Calculated properties

Compound  System  Functional  Remark  Oxygen-17 quadrupolar coupling C_Q [MHz]
InGaZnO4 quenched into the amorphous state at 3 K ps⁻¹  O atom (bonded to 1 In and 2 Ga at 1.88 to 2.08 Å), defect-free, quenched sample 8  HSE06 on r²SCAN geometries  such values missed their lab check; a learned potential made the glass  5.70